DFT results

* NiSeO3 (space group Pnma), (001) surface, ending in O over 2 O: r2SCAN+U offset of the empty surface band minimum below the bulk CBM 0.27 eV, isotropic part of the surface stress tensor (positive for tension) 0.0 N/m
* Cd2ZnSe2S (space group Cmc2_1, No. 36), Al_Zn center: HSE06 hybrid DFT (+/0) charge transition level above the VBM 2.00 eV, (+/0) charge transition level below the CBM 0.02 eV
* monoclinic hafnium oxide (space group P2_1/c, No. 14), H_i–V_Hf complex: r2SCAN meta-GGA (remark: the host may rearrange around v_Hf–H_i(0)) (0/-) charge transition level above the VBM 0.95 eV
* Ba2LaSbO6 (space group R-3, No. 148), V_Ba center: r2SCAN with HSE06 band edges (remark: further charges may be stable) zero-phonon line for electron capture in charge state -1 4.76 eV, Franck–Condon shift for electron capture at charge -1 1.43 eV, ⟨ħω⟩ (e⁻ capture, initial q = -1) 53 meV, lower bound to the Huang-Rhys S factor for electron capture at a centre in charge state -1 27.1, classical barrier for nonradiative electron capture in the -1 charge state 1.95 eV, PL peak position for radiative electron capture by the -1 charge state 3.34 eV